Simulation summary

Formula, Symmetry, System, Theory, G-modulus [GPa], E [GPa]
MnNiGe, F-43m, -, r2SCAN, 49, 130
ScNbS2, P21/m, -, r2SCAN, 81, 200
Ba₃In₂P₄, C2/c, -, r2SCAN, 23, 59
YAuZn, Imm2, -, r2SCAN, 23, 64
CeMn3Cr4O12, Im-3, -, r2SCAN+U, 115, 293
CoV₂O₄, I4₁/amd, -, r2SCAN+U, 68, 182
SrNiSi, P63/mmc, -, r2SCAN, 20, 54
La₃Pt₃As₂P, P-3m1, -, r2SCAN, 46, 123
O3-NaScO₂, -, -, PBE, 70, 171
NbMoH₂, Pmna, spin-unpolarized, r2SCAN, 67, 181
Pa₃Rh₃Sb₄, I-43d, -, r2SCAN+rVV10, 61, 160
ScGa2, Cmmm, -, r2SCAN, 60, 144